Calculations on iodine adatom on the (111) surface of nickel with rev-vdW-DF2 (remark: this method missed its lab check) yield an adsorption energy (negative if bound) of -3.19 eV and a formation energy (against HI(g) and H2(g)) of -2.06 eV.
Calculations on the gas-phase DEA pathway from ZrCl(NH2)2 to the fragment anion NH2⁻ and its neutral counterpart ZrCl(NH2) with B2GP-PLYP-D3(BJ)//ωB97X-D3(BJ) (remark: not checked against measurements; a ground state's spin is unsure) yield a thermochemical threshold energy at 0 K of 3.94 eV.
Calculations on interstitial Fe in diamond cubic Si in Fd-3m (charge 0, spin 1, about Td symmetry, nucleus: Si with 4 Si at 2.34 to 2.38 Å and 1 Fe at 2.40 Å, 2.4 Å from the atom with the most spin, mean of 4 alike) with DFT-HSE06 yield a net spin on the atom (in its Voronoi cell) of 0.016 electrons, a net p spin on the atom (in its PAW sphere) of 0.017 electrons and a net d spin on the atom (in its PAW sphere) of -0.006 electrons.
With scalar-relativistic MP2, we obtain for a two-atom system of uncharged As and Mo in free space (lowest state found, impact parameter b = 0, vs. Ecm) (remark: not checked against measurements; less sure, as one determinant describes the pair poorly) a distance of closest approach (at 100 eV) of 1.107 Å.
Calculations on an Au-on-Si substitution in β-Si3N4 in P6_3/m (most stable geometry for each charge state) with DD-r²SCAN (remark: not checked against measurements) yield a relaxation volume (charge -2, Fermi level at the valence band top) of 14.8 Å³ and a relaxation volume (charge -2, Fermi level at the conduction band bottom) of 10.3 Å³.
Calculations on a Ti atom (in Cl3Ti; bonded to 3 Cl, and to 2 Si and 2 Ti of the surface) of reacted TiCl4 (split into Cl3Ti (on Si and Ti) and Cl (on Ti)) on pristine C54 TiSi2(001) (adsorption density 0.64 nm⁻²) with r²SCAN+rVV10 (remark: the thin slab distorts; the surface is metastable, as it has a lower form; other products may be lower) yield a shortest bond length Ti-Cl of 2.35 Å, a longest bond length Ti-Cl of 2.51 Å, a shortest bond length Ti-Si (to the surface) of 2.38 Å, a longest bond length Ti-Si (to the surface) of 2.59 Å, a shortest bond length Ti-Ti (to the surface) of 3.05 Å and a longest bond length Ti-Ti (to the surface) of 3.09 Å.
With DFT-r2SCAN, we obtain for an In atom (bonded to 5 O and 1 H; to 6 O without the defect; 2.06 Å from the defect) at an O vacancy holding one H (charge +1; as H on metal; the missing O was bonded to 2 In, 1 Ga and 1 Zn; nearest metals Zn at 2.0 Å, In at 2.1 Å, Ga at 2.3 Å, In at 2.5 Å and Zn at 3.2 Å) in amorphous indium gallium zinc oxide with an atomic ratio of In:Ga:Zn = 3:1:2 (remark: such values missed their lab check, which had only other elements; a learned potential made the glass) a quadrupole coupling C_Q of ¹¹⁵In of 293 MHz and a field-gradient asymmetry η of 0.21.
Calculations on the reaction Hf(NMe2)4 → Hf(NMe2)3* + NMe2* (Hf(NMe2)4 = tetrakis(dimethylamido)hafnium) at a full inhibitor layer of butanal (bound by butanal → C4H7O* + ½ H2; 4.0 per nm²) on bare (110) face of tungsten (in-plane cell area 1.48 nm², pressure of the gas 10 Pa) with transition-state theory on rev-vdW-DF2//r²SCAN+rVV10 (remark: not checked against measurements; a higher saddle may lie on the way; the inhibitors move aside, over an unknown barrier; with estimated vibrations) yield a log10 of the rate constant of the reaction from the adsorbed state in s⁻¹ (250 °C) of -24.1.
With ωB97M-V//ωB97X-D3(BJ), we obtain for CoCl2(OH)⁻(g) → CoCl(OH)⁻(g) + Cl(g) (remark: not checked against measurements) a dissociation energy at 0 K of 3.94 eV.
Calculations on Li1 Nb1 O3 in R3c (LiNbO3-type, uniaxial compression along [10-10], other stress components relaxed) with DFT-r2SCAN yield a transverse strain (along [-12-10], at 12% compressive strain) of 2.3 %, a transverse strain (along [-12-10], at 14% compressive strain) of 2.6 % and a transverse strain (along [-12-10], at 16% compressive strain) of 2.9 %.
With rev-vdW-DF2, we obtain for CH3CH2CH2C adsorbed on Si-terminated CoSi2(111) a net Bader charge on the adsorbate of -0.77 e, a work function change on adsorption (one adsorbate per 1.12 nm²) of -0.61 eV and a highest harmonic wavenumber of the adsorbate of 3010 cm-1.
With optB88-vdW//rev-vdW-DF2, we obtain for atomic F adsorbed on Ir(111) precovered with 7.8 F per nm² (1.03 nm² cell) (remark: the same calculation in rev-vdW-DF2 missed its lab check on clean surfaces) an adsorption energy (negative if bound) of -3.47 eV and a change in adsorption energy from the clean surface (positive if weaker) of 0.14 eV.
With RPBE on rescaled r²SCAN geometries, we obtain for a freestanding 3.07-nm-thick (111)-oriented thin film of Al3 Sc1 in Pm-3m (thickness: 13 atomic layers, top-side adsorbate: ordered N at 3.5 atoms/nm², temperature: 300 K, transport direction: [1-21]) (remark: not checked against measurements) a ballistic conductance per width of 13.6 G₀/nm, a ballistic conductance per cross-sectional area of 0.341 ×10¹⁵ S/m², a ratio to the bulk's ballistic conductance per area of 0.612, a ratio to the bulk's conductivity (at the same constant relaxation time) of 0.427 and a ratio to the clean film's ballistic conductance (along the same crystal direction) of 0.933.
Calculations on a two-atom system of uncharged Si and Hg in free space (in the lowest electronic state located) with scalar-relativistic r²SCAN yield a highest occupied orbital energy (2 Å apart) of -4.95 eV, a highest occupied orbital energy (2.2 Å apart) of -4.84 eV and a highest occupied orbital energy (2.4 Å apart) of -4.76 eV.
With RPBE//rev-vdW-DF2, we obtain for CCHCC* dissociation into CCHC* and C* on Rh(211) an activation barrier from the adsorbed reactant of 0.88 eV.
Calculations on the gas-phase dissociation Si(NEtMe)(OMe)2 → Si(NEtMe)(OMe) + OCH3 with PBE0-D3(BJ)//ωB97X-D3(BJ) (remark: not checked against measurements) yield a bond dissociation energy at 0 K of 2.70 eV.
With r²SCAN+rVV10, we obtain for the reaction O-H* + HfCp(NMe2)3 → O-Hf(C5H5)(NMe2)2* + HNMe2 (HfCp(NMe2)3 = (cyclopentadienyl)tris(dimethylamido)hafnium) at a full inhibitor layer of 3-hexyne (bound by hexyne + H* → C6H11*; 2.5 per nm²), less one molecule per cell, on amorphous HfO2 with 6.7 OH per nm² (1.19 nm² cell) (remark: not checked against measurements; includes a rearrangement of the surface; one patch of a glass that a learned potential made) a reaction energy (from the separated reactants to the separated products) of -1.43 eV.
With LAK on r²SCAN geometries, we obtain for a Zn atom (bonded to 4 O; 3.23 Å from the defect) at an O vacancy (charge +2; the missing O was bonded to 3 In and 1 Zn; nearest metals Zn at 1.7 Å, In at 2.6 Å, In at 2.7 Å, In at 2.8 Å and Zn at 3.2 Å) in indium zinc oxide (amorphous, 1 In per 3 Zn) (remark: such values missed their lab check; a learned potential made the glass; includes a lasting rearrangement of the glass) a quadrupole coupling C_Q of ⁶⁷Zn of -17.6 MHz.
Calculations on the gas-phase dissociative electron attachment e⁻ + EtPO3H2 → CH2P(O)(OH)2⁻ + CH3 (parent molecule: ethylphosphonic acid) with r²SCAN-D4//ωB97X-D3(BJ) (remark: not checked against measurements) yield a thermochemical threshold energy at 0 K of 1.82 eV.
Calculations on the reaction Ru(PhEt)(Et-chd) → Ru(PhEt)* + Et-chd (Ru(PhEt)(Et-chd) = (1-ethyl-1,4-cyclohexadiene)(ethylbenzene)ruthenium) at a full inhibitor layer of acetic acid (bound by AcOH + OH* → C2H3O2* + H2O; 3.4 per nm²), less one molecule per cell, on OH-terminated amorphous SiO2 (4.1 OH nm⁻²) (in-plane cell area 1.45 nm², pressure of the gas 10 Pa) with transition-state theory on HSE06-D3(BJ)//r²SCAN+rVV10 (remark: not checked against measurements; crowded by its periodic images; from a constrained structure, not a true saddle; one patch of a glass that a learned potential made; the constraint may raise the top; the separated products may be too high; the slab has a lower form; the true top may be higher; with estimated vibrations) yield a log10 of the net rate per site in s⁻¹, ignoring competing reactions (150 °C) of -24.1, a log10 of the net rate per site in s⁻¹, ignoring competing reactions (250 °C) of -19.9 and a log10 of the net rate per site in s⁻¹, ignoring competing reactions (350 °C) of -17.0.
With transition-state theory on r²SCAN+rVV10 (no better than guessing on published processes), we obtain for the initial uptake of MoCl5 after the inhibitor acetylacetone (enol) (100 Pa; a full layer wherever it stays) on TiN(100) (bare) versus OH-terminated a-SiO2 at 4.1 per nm² (at 10 Pa precursor) (remark: this method missed its lab check on sticking probabilities; first steps on ideal surfaces, not a film's selectivity; one patch of a glass that a learned potential made; the limits are for a further step that takes 1 s or no time; the slab has a lower form; this approach missed its lab check on selectivity; uptake on SiO2 may be too low; uptake on TiN(100) may be too high) a lower limit of log10 of the uptake rate on TiN(100) over that on SiO2 (550 °C) of -4.1 and a upper limit of log10 of the uptake rate on TiN(100) over that on SiO2 (550 °C) of 2.2.
With ωB97M-V/SMD//B3LYP-D4, we obtain for the aqueous reaction H11N7Si4 (SMILES N[Si]12N[SiH]3N[SiH](N[SiH](N3)N1)N2) + H3PO4 → H14N7O4PSi4 (SMILES N[SiH]1N[SiH]2N[SiH](N1)N[Si](N)(OP(=O)(O)O)N2) (1 M undissociated species in pure water, implicit solvent only) (remark: checked against only a few measurements) a Gibbs energy of reaction at 25 °C of -129.6 kJ/mol and an electronic energy of reaction of -188.2 kJ/mol.
Calculations on an O atom (of a hydroxyl; neighbours Zn at 1.90 Å (which has 4 O), Zn at 2.05 Å (4 O); H at 1.007 Å; 1.01 Å from the defect) at interstitial H (charge -1; as a hydroxyl; nearest metals Zn at 2.3 Å, Zn at 2.4 Å, Zn at 2.5 Å, In at 2.8 Å and Zn at 3.0 Å) in amorphous In-Zn oxide (In:Zn = 1:2) with LAK on r²SCAN geometries (remark: such values missed their lab check; a learned potential made the glass; metals trap two of the electrons, and in HSE06 such forms are almost never as stable as charge +1; the sign means little, as η is near 1) yield a quadrupole coupling C_Q of ¹⁷O of -3.69 MHz and a field-gradient asymmetry η of 0.96.
With PBEsol with a finer k-mesh on r²SCAN+rVV10 geometries, we obtain for a wurtzite-phase Al0.67Sc0.33N (0001) layer between two grounded Si-terminated CoSi2 (111) contacts (8 cation planes thick, ordered alloy with zigzag chains of the rarer cation, fluorite-type CoSi2 strained to fit the film, abrupt single-domain model, polarized from bottom to top, with one N moved from the film's outermost layer into the electrode at the top interface, one per 83 Å², neutral cell) (remark: not checked against measurements; an electrode reconstructed) an energy to move that N into the electrode of 4.05 eV.